Relaxed structures from a DFT study of interstitial Zr at the 30° Shockley partial in Si (Fd-3m)

They can include metastable forms and reference structures, such as a clean host or a free molecule. Learned potentials proposed many of the starting structures, and made any amorphous part.

The defect in the dipole's cell (Si576Zr, charge -2), relaxed in r2SCAN:
577
Lattice="20.5541 -18.8822 0.9265 19.5229 18.8822 -0.7957 0 0 15.3992" pbc="T T T"
Si 11.997 9.029 -0.311
Si 27.567 9.823 -0.267
Si 16.497 5.889 -0.152
Si 25.374 6.683 -0.181
Si 25.358 9.028 -0.188
Si 14.236 9.812 -0.2
Si 14.265 12.179 -0.176
Si 16.548 3.532 -0.085
Si 23.217 3.538 -0.075
Si 23.166 5.889 -0.13
Si 18.722 6.67 -0.126
Si 18.705 9.027 -0.14
Si 20.929 9.81 -0.137
Si 20.94 12.166 -0.108
Si 16.506 12.957 -0.114
Si 23.16 12.952 -0.135
Si 23.199 15.308 -0.068
Si 21.012 2.743 -0.048
Si 16.567 15.317 -0.041
Si 18.808 16.108 -0.021
Si 12.383 -0.413 0.145
Si 18.914 -0.398 0.086
Si 14.554 0.388 0.074
Si 21.117 0.389 0.067
Zr 30.362 -1.103 0.233
Si 12.428 -2.78 0.27
Si 25.755 -2.746 0.259
Si 28.074 -6.655 0.402
Si 10.291 -6.036 0.435
Si 10.29 -3.727 0.437
Si 30.336 -5.922 0.533
Si 8.051 -6.727 0.554
Si 30.482 -3.594 0.632
Si 5.883 -2.773 0.67
Si 5.957 -0.391 0.846
Si 32.706 -2.769 0.88
Si 3.794 0.412 0.936
Si 32.803 -0.355 1.142
Si 39.555 -0.406 1.062
Si 37.364 0.397 1.104
Si 4.068 2.767 1.16
Si 6.337 3.533 1.243
Si 6.381 5.898 1.32
Si 33.099 3.584 1.412
Si 33.126 5.928 1.467
Si 8.63 6.653 1.52
Si 28.696 6.71 1.606
Si 28.688 9.049 1.629
Si 10.888 9.83 1.597
Si 9.191 -0.624 1.718
Si 10.952 2.694 1.68
Si 30.884 2.851 1.677
Si 13.137 5.878 1.682
Si 26.497 5.898 1.728
Si 15.358 9.03 1.738
Si 24.251 9.804 1.747
Si 24.339 2.748 1.847
Si 13.176 3.516 1.763
Si 26.535 3.545 1.77
Si 19.838 5.883 1.807
Si 15.367 6.669 1.758
Si 22.055 6.667 1.797
Si 22.035 9.02 1.785
Si 17.59 9.811 1.782
Si 17.611 12.171 1.812
Si 24.255 12.152 1.773
Si 19.84 12.956 1.827
Si 24.472 0.396 1.947
Si 17.676 2.743 1.862
Si 19.892 3.529 1.866
Si 19.894 15.313 1.898
Si 22.119 16.11 1.88
Si 15.6 -0.403 2.046
Si 22.268 -0.398 1.986
Si 28.658 -0.317 2.014
Si 11.25 0.368 2.041
Si 17.803 0.392 2.008
Si 17.966 -16.116 2.083
Si 20.191 -15.318 2.071
Si 20.243 -12.961 2.147
Si 20.18 -3.536 2.118
Si 15.73 -2.756 2.133
Si 22.396 -2.751 2.126
Si 15.815 -12.169 2.197
Si 22.473 -12.174 2.166
Si 15.821 -9.818 2.227
Si 22.494 -9.813 2.198
Si 18.038 -9.031 2.192
Si 24.727 -9.03 2.248
Si 18.019 -6.678 2.183
Si 24.722 -6.663 2.227
Si 13.574 -5.91 2.244
Si 20.236 -5.891 2.174
Si 13.532 -3.557 2.196
Si 26.936 -3.502 2.213
Si 11.387 -9.07 2.345
Si 26.956 -5.867 2.309
Si 9.175 -2.884 2.328
Si 29.205 -9.847 2.407
Si 11.378 -6.731 2.37
Si 29.176 -2.692 2.382
Si 30.822 0.614 2.361
Si 31.469 -6.676 2.501
Si 6.945 -5.957 2.498
Si 6.966 -3.617 2.545
Si 33.715 -5.897 2.669
Si 7.261 0.366 2.696
Si 33.819 -3.531 2.79
Si 36.058 -2.765 2.84
Si 2.723 -0.403 2.854
Si 0.533 0.4 2.903
Si 36.228 -0.398 2.999
Si 34.036 0.408 3.078
Si 7.482 2.708 3.15
Si 34.186 2.774 3.298
Si 32.025 6.706 3.415
Si 9.752 3.435 3.537
Si 9.755 5.827 3.479
Si 29.781 6.023 3.547
Si 11.999 9.023 3.547
Si 29.777 3.716 3.554
Si 11.992 6.645 3.584
Si 27.582 9.806 3.582
Si 14.317 2.734 3.729
Si 27.631 2.795 3.711
Si 16.491 5.884 3.698
Si 23.176 5.883 3.718
Si 18.717 6.667 3.724
Si 25.387 6.674 3.663
Si 18.704 9.025 3.709
Si 25.366 9.024 3.659
Si 14.235 9.814 3.653
Si 20.928 9.81 3.712
Si 14.259 12.184 3.679
Si 20.947 12.168 3.74
Si 16.502 12.957 3.741
Si 23.169 12.956 3.712
Si 21.019 2.743 3.799
Si 16.541 3.526 3.766
Si 23.227 3.53 3.772
Si 16.581 15.317 3.831
Si 23.22 15.313 3.777
Si 18.81 16.108 3.846
Si 18.953 -0.397 3.924
Si 25.496 -0.401 3.928
Si 21.155 0.39 3.906
Si 27.655 0.438 3.944
Si 21.277 -16.114 3.989
Si 16.878 -15.318 4.032
Si 23.52 -15.319 4.018
Si 19.059 -2.751 4.032
Si 12.232 -0.431 4.049
Si 14.444 0.385 3.952
Si 16.915 -12.962 4.104
Si 23.579 -12.96 4.094
Si 19.135 -12.174 4.08
Si 19.148 -9.817 4.113
Si 21.372 -9.032 4.119
Si 21.356 -6.675 4.107
Si 16.906 -5.896 4.108
Si 23.582 -5.893 4.137
Si 16.852 -3.543 4.057
Si 23.535 -3.536 4.068
Si 12.42 -2.777 4.125
Si 25.759 -2.743 4.106
Si 25.821 -12.184 4.162
Si 12.508 -9.843 4.24
Si 25.848 -9.816 4.186
Si 14.713 -9.036 4.162
Si 14.696 -6.686 4.157
Si 28.088 -9.033 4.304
Si 28.099 -6.654 4.26
Si 10.248 -5.918 4.292
Si 10.231 -3.556 4.3
Si 30.363 -3.463 4.319
Si 8.049 -6.729 4.405
Si 30.339 -5.846 4.379
Si 5.924 -2.791 4.512
Si 6.138 -0.429 4.634
Si 32.64 -2.729 4.671
Si 3.931 0.394 4.739
Si 30.88 0.589 4.769
Si 39.476 -0.402 4.936
Si 32.956 -0.394 5.01
Si 37.273 0.4 4.986
Si 4.087 2.758 4.998
Si 6.351 3.522 5.076
Si 33.12 3.608 5.247
Si 6.389 5.891 5.161
Si 33.133 5.945 5.321
Si 30.918 2.856 5.38
Si 8.635 6.65 5.366
Si 10.882 9.837 5.444
Si 10.925 2.68 5.545
Si 13.128 5.865 5.537
Si 28.69 6.721 5.507
Si 28.686 9.057 5.506
Si 13.16 3.5 5.618
Si 26.521 3.555 5.639
Si 26.49 5.907 5.592
Si 15.361 6.66 5.608
Si 22.056 6.665 5.641
Si 15.357 9.023 5.586
Si 22.036 9.018 5.631
Si 17.59 9.806 5.632
Si 24.249 9.804 5.59
Si 24.252 12.151 5.623
Si 17.68 2.743 5.706
Si 24.328 2.746 5.711
Si 19.893 3.528 5.711
Si 19.84 5.882 5.654
Si 17.615 12.165 5.659
Si 19.845 12.955 5.673
Si 19.912 15.312 5.747
Si 22.135 16.112 5.724
Si 28.954 -0.38 5.757
Si 17.825 0.392 5.828
Si 24.425 0.393 5.849
Si 17.949 -16.116 5.944
Si 20.18 -15.319 5.927
Si 15.631 -0.404 5.85
Si 22.235 -0.403 5.864
Si 20.235 -12.962 5.999
Si 15.822 -12.161 6.044
Si 22.466 -12.174 6.019
Si 22.489 -9.814 6.049
Si 18.039 -9.028 6.044
Si 18.017 -6.676 6.036
Si 20.234 -5.892 6.026
Si 13.536 -3.56 6.043
Si 20.178 -3.538 5.969
Si 15.731 -2.757 5.973
Si 22.395 -2.754 5.975
Si 11.099 0.348 5.99
Si 15.823 -9.812 6.077
Si 24.724 -9.033 6.099
Si 24.718 -6.671 6.077
Si 13.578 -5.913 6.086
Si 26.922 -3.516 6.068
Si 11.387 -9.073 6.171
Si 11.382 -6.736 6.171
Si 26.953 -5.882 6.158
Si 29.159 -2.708 6.16
Si 29.206 -9.85 6.255
Si 31.452 -6.667 6.338
Si 9.151 -2.874 6.306
Si 6.94 -5.96 6.352
Si 6.951 -3.623 6.423
Si 33.696 -5.899 6.524
Si 33.738 -3.529 6.611
Si 2.775 -0.4 6.645
Si 7.105 0.396 6.645
Si 36.003 -2.766 6.678
Si 0.578 0.401 6.703
Si 36.154 -0.399 6.912
Si 9.152 -0.621 6.96
Si 33.944 0.421 7.019
Si 7.455 2.726 7.02
Si 34.154 2.782 7.158
Si 9.748 5.832 7.333
Si 32.025 6.712 7.269
Si 9.738 3.444 7.393
Si 29.842 3.538 7.386
Si 29.825 5.901 7.387
Si 11.988 6.647 7.435
Si 11.994 9.025 7.393
Si 27.566 9.826 7.434
Si 16.497 5.886 7.547
Si 25.369 6.69 7.511
Si 25.356 9.034 7.507
Si 14.234 9.81 7.499
Si 14.26 12.177 7.521
Si 14.33 2.733 7.575
Si 27.646 2.768 7.553
Si 16.548 3.53 7.614
Si 23.211 3.533 7.625
Si 23.164 5.887 7.57
Si 18.721 6.667 7.573
Si 18.707 9.024 7.558
Si 20.93 9.808 7.561
Si 20.944 12.164 7.59
Si 16.503 12.953 7.583
Si 23.163 12.953 7.562
Si 23.207 15.308 7.631
Si 25.612 -0.397 7.748
Si 27.819 0.418 7.675
Si 21.005 2.743 7.651
Si 16.564 15.313 7.66
Si 18.808 16.107 7.68
Si 21.29 -16.114 7.831
Si 12.384 -0.413 7.844
Si 18.907 -0.4 7.785
Si 14.555 0.387 7.773
Si 21.108 0.389 7.766
Si 16.859 -15.319 7.891
Si 23.531 -15.323 7.857
Si 23.584 -12.963 7.937
Si 19.131 -12.176 7.933
Si 16.838 -3.541 7.905
Si 23.531 -3.536 7.917
Si 19.043 -2.752 7.878
Si 16.908 -12.962 7.958
Si 25.826 -12.192 8.007
Si 19.148 -9.818 7.964
Si 25.849 -9.822 8.034
Si 14.708 -9.038 8.014
Si 21.372 -9.033 7.971
Si 14.685 -6.688 8.009
Si 21.357 -6.675 7.956
Si 16.895 -5.895 7.959
Si 23.583 -5.893 7.986
Si 12.429 -2.78 7.969
Si 25.758 -2.746 7.956
Si 12.493 -9.823 8.093
Si 28.09 -6.659 8.111
Si 10.292 -6.037 8.135
Si 10.29 -3.728 8.136
Si 28.088 -9.039 8.154
Si 30.326 -5.836 8.222
Si 30.323 -3.445 8.164
Si 8.051 -6.725 8.255
Si 5.889 -2.772 8.369
Si 32.601 -2.723 8.536
Si 5.963 -0.391 8.538
Si 3.802 0.412 8.623
Si 39.558 -0.406 8.752
Si 37.365 0.396 8.798
Si 4.071 2.767 8.857
Si 6.338 3.532 8.941
Si 32.827 -0.38 8.964
Si 6.381 5.897 9.02
Si 33.113 3.602 9.13
Si 33.132 5.942 9.175
Si 8.63 6.651 9.22
Si 28.697 6.717 9.308
Si 28.689 9.055 9.33
Si 10.878 9.843 9.289
Si 9.191 -0.624 9.416
Si 10.952 2.694 9.38
Si 30.904 2.868 9.361
Si 13.138 5.874 9.382
Si 26.489 5.924 9.42
Si 15.36 9.025 9.433
Si 24.249 9.81 9.444
Si 24.335 2.752 9.548
Si 13.176 3.514 9.463
Si 26.522 3.58 9.459
Si 19.837 5.882 9.508
Si 15.367 6.665 9.456
Si 22.053 6.668 9.496
Si 22.035 9.021 9.483
Si 17.591 9.808 9.479
Si 17.613 12.167 9.508
Si 24.255 12.156 9.471
Si 19.842 12.954 9.523
Si 24.46 0.397 9.649
Si 17.673 2.742 9.562
Si 19.888 3.528 9.567
Si 19.9 15.311 9.593
Si 22.125 16.11 9.576
Si 15.597 -0.403 9.746
Si 22.257 -0.398 9.684
Si 28.824 -0.369 9.673
Si 11.251 0.368 9.741
Si 17.799 0.39 9.708
Si 17.965 -16.118 9.786
Si 20.191 -15.32 9.771
Si 20.241 -12.963 9.847
Si 20.166 -3.538 9.809
Si 15.729 -2.757 9.832
Si 22.376 -2.751 9.81
Si 15.821 -12.162 9.9
Si 22.471 -12.178 9.866
Si 15.823 -9.812 9.928
Si 22.489 -9.818 9.898
Si 18.039 -9.029 9.892
Si 24.722 -9.038 9.948
Si 18.016 -6.677 9.881
Si 24.711 -6.676 9.927
Si 13.575 -5.909 9.944
Si 20.232 -5.892 9.872
Si 13.532 -3.555 9.895
Si 26.9 -3.523 9.926
Si 11.389 -9.067 10.047
Si 26.942 -5.885 10.008
Si 9.178 -2.884 10.029
Si 29.127 -2.703 10.023
Si 30.9 0.602 9.96
Si 29.203 -9.85 10.107
Si 11.379 -6.728 10.071
Si 31.449 -6.657 10.18
Si 6.946 -5.954 10.199
Si 6.97 -3.616 10.246
Si 33.701 -5.908 10.364
Si 33.744 -3.545 10.449
Si 7.26 0.366 10.394
Si 36.016 -2.777 10.517
Si 2.741 -0.404 10.54
Si 0.558 0.4 10.585
Si 36.301 -0.421 10.716
Si 34.133 0.378 10.812
Si 7.483 2.707 10.85
Si 34.2 2.756 11.004
Si 32.029 6.713 11.122
Si 9.752 3.434 11.237
Si 9.755 5.826 11.178
Si 29.789 6.024 11.244
Si 11.995 9.026 11.236
Si 29.791 3.716 11.251
Si 11.991 6.647 11.28
Si 14.235 9.809 11.347
Si 27.582 9.81 11.283
Si 14.316 2.733 11.43
Si 27.622 2.841 11.385
Si 16.491 5.883 11.399
Si 23.174 5.888 11.417
Si 18.716 6.668 11.425
Si 25.381 6.691 11.359
Si 18.705 9.025 11.408
Si 25.363 9.037 11.357
Si 20.929 9.811 11.411
Si 14.259 12.175 11.37
Si 20.947 12.168 11.438
Si 16.501 12.952 11.434
Si 23.169 12.956 11.412
Si 27.661 0.499 11.515
Si 21.017 2.745 11.499
Si 16.54 3.526 11.468
Si 23.224 3.535 11.473
Si 16.565 15.311 11.51
Si 23.221 15.313 11.476
Si 18.803 16.107 11.529
Si 18.949 -0.396 11.624
Si 25.517 -0.386 11.619
Si 21.15 0.392 11.606
Si 21.284 -16.114 11.686
Si 16.885 -15.319 11.737
Si 23.524 -15.319 11.715
Si 19.056 -2.75 11.73
Si 14.442 0.384 11.654
Si 16.918 -12.963 11.806
Si 23.581 -12.96 11.793
Si 19.137 -12.174 11.782
Si 19.147 -9.818 11.813
Si 21.371 -9.033 11.819
Si 21.35 -6.677 11.805
Si 16.907 -5.894 11.809
Si 23.572 -5.892 11.832
Si 16.851 -3.542 11.756
Si 23.496 -3.535 11.751
Si 12.422 -2.776 11.827
Si 25.706 -2.74 11.79
Si 12.23 -0.43 11.75
Si 25.823 -12.184 11.862
Si 12.512 -9.837 11.943
Si 25.848 -9.816 11.886
Si 14.716 -9.032 11.863
Si 14.697 -6.683 11.857
Si 28.087 -9.032 12.004
Si 28.093 -6.653 11.959
Si 10.249 -5.915 11.992
Si 10.232 -3.554 12.001
Si 30.328 -3.434 12.005
Si 8.049 -6.725 12.106
Si 30.329 -5.827 12.068
Si 5.924 -2.79 12.212
Si 6.138 -0.428 12.334
Si 32.627 -2.742 12.376
Si 3.931 0.394 12.439
Si 30.947 0.584 12.424
Si 39.536 -0.409 12.622
Si 33.013 -0.415 12.715
Si 37.357 0.392 12.674
Si 4.089 2.758 12.698
Si 6.352 3.522 12.775
Si 6.39 5.891 12.861
Si 33.126 3.592 12.951
Si 33.137 5.934 13.021
Si 30.923 2.839 13.084
Si 8.636 6.651 13.065
Si 10.884 9.838 13.135
Si 10.924 2.68 13.245
Si 13.127 5.868 13.235
Si 28.694 6.719 13.206
Si 28.688 9.056 13.204
Si 28.906 -0.368 13.305
Si 13.159 3.501 13.318
Si 26.519 3.583 13.323
Si 26.486 5.926 13.283
Si 15.36 6.662 13.308
Si 22.056 6.669 13.342
Si 15.356 9.025 13.284
Si 22.034 9.021 13.331
Si 17.589 9.808 13.331
Si 24.25 9.804 13.295
Si 24.25 12.15 13.326
Si 17.68 2.744 13.408
Si 24.333 2.753 13.407
Si 19.895 3.53 13.414
Si 19.84 5.884 13.355
Si 17.613 12.167 13.357
Si 19.843 12.955 13.372
Si 19.902 15.312 13.439
Si 22.129 16.111 13.42
Si 17.825 0.392 13.53
Si 24.437 0.399 13.541
Si 17.965 -16.121 13.642
Si 20.189 -15.319 13.625
Si 15.631 -0.404 13.552
Si 22.242 -0.397 13.56
Si 20.24 -12.962 13.699
Si 15.824 -12.163 13.745
Si 22.468 -12.173 13.718
Si 22.489 -9.815 13.748
Si 18.04 -9.029 13.744
Si 18.017 -6.676 13.736
Si 20.234 -5.891 13.726
Si 13.539 -3.559 13.745
Si 20.175 -3.536 13.669
Si 26.846 -3.507 13.734
Si 15.735 -2.757 13.675
Si 22.389 -2.751 13.674
Si 29.009 -2.641 13.739
Si 11.096 0.349 13.691
Si 15.824 -9.813 13.778
Si 24.721 -9.031 13.797
Si 24.71 -6.669 13.772
Si 13.58 -5.911 13.787
Si 26.939 -5.873 13.847
Si 11.389 -9.07 13.871
Si 11.383 -6.733 13.872
Si 29.206 -9.847 13.953
Si 31.463 -6.662 14.015
Si 9.149 -2.873 14.006
Si 6.939 -5.959 14.053
Si 6.949 -3.622 14.124
Si 33.711 -5.906 14.217
Si 33.755 -3.543 14.306
Si 7.098 0.395 14.349
Si 36.017 -2.768 14.364
Si 2.782 -0.401 14.351
Si 0.589 0.399 14.411
Si 36.242 -0.41 14.575
Si 9.148 -0.62 14.662
Si 34.056 0.387 14.686
Si 7.453 2.726 14.721
Si 34.169 2.756 14.853
Si 9.748 5.833 15.032
Si 32.025 6.709 14.964
Si 9.736 3.444 15.093
Si 29.847 3.528 15.089
Si 29.828 5.893 15.084
Si 11.987 6.65 15.132
Si 27.642 2.79 15.224
Si 27.8 0.458 15.329
Si 14.33 2.735 15.275
Si 25.62 -0.401 15.439
Si 21.293 -16.115 15.531
Si 16.863 -15.325 15.584
Si 23.533 -15.322 15.557
Si 23.585 -12.963 15.637
Si 19.133 -12.176 15.632
Si 16.844 -3.54 15.609
Si 23.529 -3.528 15.618
Si 19.051 -2.751 15.584
Si 16.911 -12.967 15.656
Si 25.827 -12.191 15.706
Si 19.149 -9.819 15.663
Si 25.847 -9.821 15.732
Si 14.708 -9.039 15.713
Si 21.373 -9.031 15.67
Si 14.687 -6.688 15.71
Si 21.36 -6.673 15.656
Si 16.897 -5.895 15.66
Si 23.585 -5.886 15.685
Si 12.494 -9.826 15.791
Si 28.085 -9.037 15.852
